Computed values

## Li2AgGe [Fm-3m]
DFT (PBE) results
total magnetic moment per atom: 0.00 Bohr magnetons per atom

## PrB2C2 [I4/mcm]
r2SCAN meta-GGA results
remark: 4f moments left out
total magnetic moment per atom: 0.00 Bohr magnetons per atom

## Ag₂ZnTeI₂ [No. 31]
r2SCAN+rVV10 results
total magnetic moment per atom: 0.00 Bohr magnetons per atom

## elpasolite CLLB
r2SCAN meta-GGA results
total magnetic moment per atom: 0.00 Bohr magnetons per atom

## zinc orthotitanate [No. 24]
r2SCAN meta-GGA results
total magnetic moment per atom: 0.00 Bohr magnetons per atom

## LiNiF₂ [No. 12]
r2SCAN+U results
total magnetic moment per atom: 0.00 Bohr magnetons per atom

## NaLi₃Ge₂ [No. 194]
r2SCAN meta-GGA results
total magnetic moment per atom: 0.00 Bohr magnetons per atom

## Ca₂Pt₃Si [No. 166]
r2SCAN meta-GGA results
total magnetic moment per atom: 0.00 Bohr magnetons per atom

## LuRhCl₆ [No. 149]
rev-vdW-DF2 results
total magnetic moment per atom: 0.00 Bohr magnetons per atom

## LaO₃H₃ [No. 12]
HSE06 hybrid DFT results
total magnetic moment per atom: 0.00 Bohr magnetons per atom

## BaNiSi [No. 62]
r2SCAN+rVV10 results
total magnetic moment per atom: 0.00 Bohr magnetons per atom

## Hf3Mo3SiAs2 [P-62m]
r2SCAN meta-GGA results
total magnetic moment per atom: 0.00 Bohr magnetons per atom

## NaCa₄(BO₃)₃ [No. 6]
r2SCAN meta-GGA results
total magnetic moment per atom: 0.00 Bohr magnetons per atom

## BaHfN₂ [No. 194]
r2SCAN meta-GGA results
total magnetic moment per atom: 0.00 Bohr magnetons per atom

## NiAuZn [No. 99]
r2SCAN meta-GGA results
total magnetic moment per atom: 0.00 Bohr magnetons per atom

## YIr₃GaSi [No. 187]
r2SCAN meta-GGA results
total magnetic moment per atom: 0.00 Bohr magnetons per atom

## Li₂GaGe [No. 225]
DFT (PBE) results
total magnetic moment per atom: 0.00 Bohr magnetons per atom

## Li₂Y₃O₅ [No. 12]
DFT (PBEsol) results
total magnetic moment per atom: 0.00 Bohr magnetons per atom

## neodymium manganite [No. 62]
r2SCAN meta-GGA results
remark: 4f moments left out
total magnetic moment per atom: 0.80 Bohr magnetons per atom

## ferroelectric lithium niobate
PBE0 results
total magnetic moment per atom: 0.00 Bohr magnetons per atom

## sodium oxide [No. 225]
HSE06+D3 results
total magnetic moment per atom: 0.00 Bohr magnetons per atom

## Nb₂Ru [No. 164]
r2SCAN meta-GGA results
total magnetic moment per atom: 0.00 Bohr magnetons per atom

## TiNbS₆ [No. 6]
r2SCAN+D4 results
total magnetic moment per atom: 0.00 Bohr magnetons per atom

## PbNb₂S₄ [No. 166]
r2SCAN meta-GGA results
total magnetic moment per atom: 0.00 Bohr magnetons per atom